Calculated properties

compound; space group; case; functional; remark; result
In1 S6 Sb3; P21/m; -; HSE; -; "ε_inf 7.21; refr. index 2.69; Δn 0.564; sub-gap reflectivity R 0.209; electronic polarizability αe 44.5 Å³ per formula unit"
Ge2 La1 Rh1; Cmcm; -; r²SCAN; -; "Tc (μ* = 0.10) 2.7 K; Tc (μ* = 0.16) 1.1 K"
As2 Ba1 Ga2; P21/c; -; r²SCAN+rVV10; -; "Ba phonon band center 79 cm^-1; Ga phonon band center 159 cm^-1; As phonon band center 153 cm^-1"
Ca4 Fe3 Mn1 O10; P21/c; -; HSE; -; "ε_inf 4.34; refr. index 2.08; Δn 0.063; sub-gap reflectivity R 0.123; electronic polarizability αe 28.0 Å³ per formula unit"
Bi2 Pd4 Sb2 Zr3; I-42m; CB electrons; r²SCAN + SOC; The undoped crystal's own electrons and holes change the coefficient by 10 μV/K or more up to 10¹⁸ per cm³ at 600 K and up to 10¹⁹ at 900 K, and the second set's often at heavier doping and lower temperature too. Those values hang on the gap, and on giving electrons and holes the same relaxation time. HSE06 gives these bands a gap of 0.78 eV; "Seebeck coefficient at 300 K and a carrier concentration of 1e+18 cm⁻³ -506 uV/K; Seebeck coefficient at 300 K and a carrier concentration of 1e+19 cm⁻³ -316 uV/K; Seebeck coefficient at 300 K and a carrier concentration of 1e+20 cm⁻³ -168 uV/K; Seebeck coefficient at 300 K and a carrier concentration of 1e+21 cm⁻³ -59 uV/K"
Al1 Nb1 O6 Ti1; P42nm; -; r²SCAN; signs depend on the cell's orientation; "frequency-doubling coefficient d33 4.48 pm/V; frequency-doubling coefficient d31 -2.06 pm/V"
indium(III) selenide; R-3c; -; r²SCAN+rVV10; -; "In phonon band center 107 cm^-1; Se phonon band center 141 cm^-1"
B6 Hf1 O18 Sr7; R-3; p-type transport; HSE06 + SOC; The holes are so heavy that they may hop rather than move in bands, which the calculation assumes; "max. power factor/τ (T = 300 K) 7.8 ×10¹⁰ W/(m K² s); max. power factor/τ (T = 600 K) 8.3 ×10¹⁰ W/(m K² s); max. power factor/τ (T = 900 K) 8.3 ×10¹⁰ W/(m K² s)"